DFT results

r2SCAN+SOC run on LaAlTe2 [Pm], -3.6% [001] uniaxial strain finished: E_strain = 12.13 meV atom⁻¹, uniaxial normal stress (compression negative) = -3.706 GPa